Simulation summary

Calculations on a C atom (in CH3; bonded to 3 H, and to Si of the surface) of reacted AlMe3 (split into C2H6AlBr (with Br from the slab, with no bond to the surface) and CH3 (on Si)) on silicon (100) surface in the 2×1 reconstruction with one bromine atom bonded to each dimer atom (0.85 nm⁻² coverage) with r2SCAN ΔSCF on r2SCAN+rVV10 geometries (remark: not checked against measurements; other products may be lower) yield a C 1s photoelectron binding-energy shift ΔEb, taking C bonded to 3 H and Al in gaseous (CH3)3Al as zero of -0.42 eV, an initial-state C 1s CLS (ref.: C bonded to 3 H and Al in gas-phase TMA, AlMe3) of 1.76 eV and a ΔBE_final(C 1s) vs. gas-phase AlMe3, C with 3 H and Al neighbours of -2.18 eV. Calculations on a C atom (in C4H10AlO; bonded to 3 H and C; one of 2 alike) of the adsorbed product of the step O-H* + AlMe2(OiPr) → O-AlMe(OiPr)* + CH4 on hydroxylated α-Al2O3(0001), with 15.3 bridging OH per nm² (coverage 0.73 per nm²) with r2SCAN ΔSCF on r2SCAN+rVV10 geometries (remark: not checked against measurements; the product may have lower forms) yield a C 1s BE shift from gas-phase Al(CH3)2(OiPr) (reference atom: C bonded to 3 H and C) of -1.46 eV and an initial-state part of the C 1s shift (relative to C bonded to 3 H and C in gaseous AlMe2(OiPr)) of -0.76 eV. With r2SCAN ΔSCF on r2SCAN+rVV10 geometries, we obtain for a C atom (bonded to H, O and 2 C) of intact adsorbed AlMe2(OiPr) on hydroxylated monoclinic ZrO2 (-111) facet with 4.5 μ-OH groups per nm² (0.75 nm⁻² coverage) (remark: not checked against measurements; a bond of the surface opens) a ΔEB(C 1s) relative to C bound to H, O and 2 C in the free Me2Al(OiPr) molecule of -0.92 eV, an initial-state part of the C 1s shift (relative to C bonded to H, O and 2 C in gaseous AlMe2(OiPr)) of 0.28 eV and a final-state effect on the C 1s binding-energy shift with respect to C bonded to H, O and 2 C in gaseous dimethylaluminum isopropoxide of -1.20 eV. With HSE06 ΔSCF on r2SCAN+rVV10 geometries, we obtain for a C atom (bonded to 3 H and Si; one of 3 alike) of intact adsorbed SiMe3(NMe2) on amorphous Ta2O5 surface at a coverage of 4.7 OH per nm² (0.79 nm⁻² coverage) (remark: not checked against measurements; one small patch, and a learned potential made the glass; the surface is metastable, as it has a lower form; at best metastable, as a reacted form is lower) a C 1s core-electron binding energy (CEBE) relative to that of C with 3 H and one Si as bonded neighbours in the free Me3SiNMe2 molecule of -0.92 eV.